{"formula": "uncovered (111) face of copper", "case": "C atom (bonded to H and 2 C, and to Cu of the surface) of intact adsorbed hexafluoroacetylacetone (enol), coverage 1.14 per nm²", "xc": "PBEsol ΔSCF on r2SCAN+rVV10 geometries", "remark": "not checked against measurements", "core-level C 1s binding-energy shift (relative to C bonded to H and 2 C in gaseous Hhfac, after adding the adsorbate-free surface's work function) [eV]": -2.59}
{"formula": "α-cristobalite SiO2(101) with 4.9 single silanols per nm²", "case": "C atom (in a molecule with no bond to the surface; bonded to H and 2 C; one of 5 alike) of intact adsorbed aniline, coverage 0.61 per nm²", "xc": "PBEsol ΔSCF on r2SCAN+rVV10 geometries", "remark": "not checked against measurements", "core-level C 1s binding-energy shift (relative to C bonded to H and 2 C in gaseous aniline, 1.39 and 1.39 Å from its heavy neighbours) [eV]": 0.11}
{"formula": "OH/H-terminated Si(100)-(2×1) (one of each per dimer, all OH on the same side of the dimer row)", "case": "C atom (in C2HF3O2; bonded to 2 O and C, and to Si of the surface) of reacted CF3COOH (inserted into a surface Si-Si bond), coverage 0.85 per nm²", "xc": "r2SCAN ΔSCF on r2SCAN+rVV10 geometries", "remark": "not checked against measurements; other products may be lower", "C 1s CLS vs. the C site with 2 O and one C as bonded neighbors in gas-phase CF₃COOH [eV]": -4.11, "ΔBE_initial-state(C 1s) vs. C bonded to 2 O and C in CF₃COOH(g) [eV]": -1.11, "final-state contribution to the C 1s core-level shift relative to C bonded to 2 O and C in gas-phase CF₃COOH [eV]": -3.00}
{"formula": "Ru(0001)-(2×2) with 0.25 ML of O in hcp sites", "case": "C atom (in C2H6N; bonded to 3 H and N; C-N 1.47 Å) of the adsorbed product of the step Ti(NMe2)4 → Ti(NMe2)3* + NMe2*, coverage 0.99 per nm²", "xc": "PBEsol ΔSCF on r2SCAN+rVV10 geometries", "remark": "not checked against measurements; the product may have lower forms", "XPS chemical shift of C 1s relative to carbon bonded to 3 H and N in gaseous tetrakis(dimethylamido)titanium, corrected by adding the adsorbate-free substrate's work function [eV]": -0.32}
{"formula": "uncovered (110) face of molybdenum", "case": "C atom (bonded to O, and to 3 Mo of the surface) of intact adsorbed CO, coverage 0.89 per nm²", "xc": "RPBE ΔSCF on r2SCAN+rVV10 geometries", "remark": "not checked against measurements", "chemical shift of the carbon 1s binding energy relative to carbon bonded to oxygen in CO vapour, corrected by adding the work function of the adsorbate-free surface [eV]": -7.08}
{"formula": "Ir(111) with a quarter monolayer of O adsorbed at fcc hollows in a (2×2) pattern", "case": "C atom (bonded to 2 F and C, and to Ir of the surface) of intact adsorbed hexafluorobutadiene, coverage 0.98 per nm²", "xc": "r2SCAN ΔSCF on r2SCAN+rVV10 geometries", "remark": "not checked against measurements; at best metastable, as a reacted form is lower; a bond of the surface opens", "C 1s core-level shift relative to C bonded to 2 F and one C in gas-phase C₄F₆ after adding the work function of the adsorbate-free surface [eV]": -2.76, "initial-state (IS) contribution to the C 1s core-electron binding energy (CEBE) shift from C coordinated by 2 F and one C in gaseous C₄F₆, corrected by adding the adsorbate-free substrate's work function [eV]": 0.06, "final-state contribution to the C 1s core-level shift relative to C bonded to 2 F and C in gas-phase C₄F₆ after adding the work function of the adsorbate-free surface [eV]": -2.82}
{"formula": "clean amorphous InGaZnO₄", "case": "C atom (bonded to O and Co) of intact adsorbed CoCp(CO)2, coverage 0.86 per nm²", "xc": "r2SCAN ΔSCF on r2SCAN+rVV10 geometries", "remark": "not checked against measurements; one small patch, and a learned potential made the glass; a bond of the surface opens; less sure, as electrons probably drifted into a level that the hole pulls down", "core-level C 1s binding-energy shift (relative to C bonded to O and Co in gaseous CoCp(CO)2) [eV]": 0.13, "final-state (screening) part of the C 1s shift (relative to C bonded to O and Co in gaseous CoCp(CO)2) [eV]": -1.06}
{"formula": "clean RuAl(110)", "case": "C atom (bonded to 2 H, and to 2 Ru and Al of the surface) of intact adsorbed CH2, coverage 1.00 per nm²", "xc": "PBEsol ΔSCF on r2SCAN+rVV10 geometries", "remark": "not checked against measurements", "C 1s binding energy shift relative to C bonded to 4 H in gas-phase CH₄, with the work function of the adsorbate-free surface added [eV]": -2.74}
{"formula": "OH-terminated m-HfO₂(1̄11) (terminal OH: 2.3 nm⁻², bridging OH: 2.3 nm⁻²)", "case": "C atom (in C12H14Hf; bonded to H, 2 C and Hf; one of 8 alike) of the adsorbed product of the step O-H* + O-Hf(MeCp)2(OMe)* → (O)2Hf(MeCp)2* + MeOH (earlier: Hf(MeCp)2Me(OMe) binds at O-H and loses Me as CH4), coverage 0.76 per nm²", "xc": "r2SCAN ΔSCF on r2SCAN+rVV10 geometries", "remark": "not checked against measurements; the product may have lower forms", "core-level C 1s binding-energy shift (relative to C bonded to H, 2 C and Hf in gaseous Hf(MeCp)2Me(OMe), 1.42, 1.42 and 2.50 Å from its heavy neighbours) [eV]": -0.09, "initial-state part of the C 1s shift (relative to C bonded to H, 2 C and Hf in gaseous Hf(MeCp)2Me(OMe), 1.42, 1.42 and 2.50 Å from its heavy neighbours) [eV]": 0.84, "final-state (screening) part of the C 1s shift (relative to C bonded to H, 2 C and Hf in gaseous Hf(MeCp)2Me(OMe), 1.42, 1.42 and 2.50 Å from its heavy neighbours) [eV]": -0.93}
{"formula": "β-Si3N4(0001) with 6.0 F and 6.0 NH per nm²", "case": "C atom (in CH3; bonded to 3 H, and to Si of the surface) of reacted AlMe2(OiPr) (split into C4H10AlFO (with F from the slab, on F) and CH3 (on Si)), coverage 0.67 per nm²", "xc": "r2SCAN ΔSCF on r2SCAN+rVV10 geometries", "remark": "not checked against measurements; other products may be lower", "C 1s core-level shift with respect to C bound to 3 H and Al in gaseous dimethylaluminum isopropoxide [eV]": -0.34, "initial-state part of the C 1s shift (relative to C bonded to 3 H and Al in gaseous AlMe2(OiPr)) [eV]": 0.80, "final-state (screening) part of the C 1s shift (relative to C bonded to 3 H and Al in gaseous AlMe2(OiPr)) [eV]": -1.14}
{"formula": "uncovered (110) face of tungsten", "case": "C atom (in CH3; bonded to 3 H, and to 3 W of the surface) of the adsorbed product of the step AlMe3 → AlMe2* + Me*, coverage 0.88 per nm²", "xc": "r2SCAN ΔSCF on r2SCAN+rVV10 geometries", "remark": "not checked against measurements; the product may have lower forms", "C 1s core-level shift with respect to C bound to 3 H and Al in gaseous TMA, after addition of the adsorbate-free surface work function [eV]": -0.02, "initial-state part of the C 1s shift (relative to C bonded to 3 H and Al in gaseous AlMe3, after adding the adsorbate-free surface's work function) [eV]": 3.20, "final-state (screening) part of the C 1s shift (relative to C bonded to 3 H and Al in gaseous AlMe3, after adding the adsorbate-free surface's work function) [eV]": -3.22}
{"formula": "clean (0001) face of Al₂O₃ in the alpha phase", "case": "C atom (bonded to 2 H, N and C; one of 4 alike) of intact adsorbed Hf(NEtMe)4, coverage 0.73 per nm²", "xc": "r2SCAN ΔSCF on r2SCAN+rVV10 geometries", "remark": "not checked against measurements", "carbon 1s core-electron binding energy shift (ΔCEBE) from C bonded to 2 H, N and C in gaseous tetrakis(ethylmethylamino)hafnium [eV]": -0.31, "initial-state part of the C 1s shift (relative to C bonded to 2 H, N and C in gaseous Hf(NEtMe)4) [eV]": 0.63, "final-state (screening) part of the C 1s shift (relative to C bonded to 2 H, N and C in gaseous Hf(NEtMe)4) [eV]": -0.94}
{"formula": "clean Si-Co-Si trilayer-terminated CoSi₂(111)", "case": "C atom (bonded to 2 H, C and S) of intact adsorbed EtSH, coverage 0.91 per nm²", "xc": "PBEsol ΔSCF on r2SCAN+rVV10 geometries", "remark": "not checked against measurements", "core-level C 1s binding-energy shift (relative to C bonded to 2 H, C and S in gaseous EtSH, after adding the adsorbate-free surface's work function) [eV]": -1.49}
{"formula": "clean C54-TiSi₂(001)", "case": "C atom (bonded to H, 2 C and Ru, and to Ti of the surface; C-C 1.49 Å, C-Ru 2.23 Å, C-surface Ti 2.39 Å) of intact adsorbed RuCp2, coverage 0.64 per nm²", "xc": "RPBE ΔSCF on r2SCAN+rVV10 geometries", "remark": "not checked against measurements; the thin slab distorts; the surface is metastable, as it has a lower form; partly dissociated, with a bond stretched by over 18%", "C 1s core-level shift relative to C bonded to H, 2 C and Ru in gas-phase RuCp2 (adsorbate-free surface's work function added) [eV]": -1.91}
{"formula": "C", "sg": "Fd-3m", "case": "N on C's site next to O on C's site, charge -1, atom: C with 1 O at 1.37 Å and 3 C at 1.51 to 1.58 Å, 1.4 Å from the defect", "xc": "HSE06 ΔSCF on r2SCAN geometries", "remark": "such values missed their lab check", "ΔBE(C 1s) vs. defect-free bulk [eV]": 0.51}
{"formula": "bare GaN(10-10)", "case": "C atom (in C3H9Si; bonded to 3 H and Si; C-Si 1.91 Å) of the adsorbed product of the step SiMe3(NMe2) → SiMe3* + NMe2*, coverage 1.01 per nm²", "xc": "HSE06 ΔSCF on r2SCAN+rVV10 geometries", "remark": "not checked against measurements; the product may have lower forms", "ΔBE(C 1s) vs. C bonded to 3 H and 1 Si in Me3SiNMe2(g) [eV]": -0.36}
{"formula": "bare cubic TaN(100), distorted", "case": "C atom (bonded to H and 2 C, and to Ta of the surface; C-C 1.49 Å, C-surface Ta 2.32 Å) of intact adsorbed pyridine, coverage 0.65 per nm²", "xc": "RPBE ΔSCF on r2SCAN+rVV10 geometries", "remark": "not checked against measurements; the thin slab distorts; the surface is metastable, as it has a lower form; the slab is probably too thin, so it may be 0.4 eV off", "core-level C 1s binding-energy shift (relative to C bonded to H and 2 C in gaseous pyridine, 1.39 and 1.39 Å from its heavy neighbours, after adding the adsorbate-free surface's work function) [eV]": -3.45}